DFT results

Formula & Space group & Method & Result \\
\hline
ordered Mg$_{0.625}$Zn$_{0.375}$ & P6$_3$/mcm & DFT (r2SCAN) & Im ε$_{inter}$ at ħω = 0.5 eV 187; Im ε$_{inter}$ at ħω = 0.75 eV 155; Im ε$_{inter}$ at ħω = 1 eV 93; Im ε$_{inter}$ at ħω = 1.25 eV 62; Im ε$_{inter}$ at ħω = 1.5 eV 36; Im ε$_{inter}$ at ħω = 2 eV 16 \\
Tl$_2$SnO$_3$ & Pnma & hybrid DFT (HSE06) & calculated min. direct gap 1.97 eV; calculated E$_{gap}$ with SO coupling 1.68 eV; calculated E$_g$^dir (with SOC) 1.84 eV \\
CaTiN$_2$ & Pna2$_1$ & DFT (r2SCAN) & average Bader volume of Ca 13.1 Å3; average Bader volume of Ti 8.8 Å3; average Bader volume of N 18.4 Å3 \\
ordered ZnGeAs$_{0.5}$P$_{1.5}$ & C2 & r2SCAN shifted to the HSE06 gap & calculated onset energy in excess of the band gap E$_g$ 0.27 eV; direct absorption onset at α = 10 μm⁻¹ 2.62 eV; α$_{dir}$(589 nm) 1.4 per μm; η$_{max}$ of an ideal 0.5 μm thick solar cell (direct transitions only) 18.3 % \\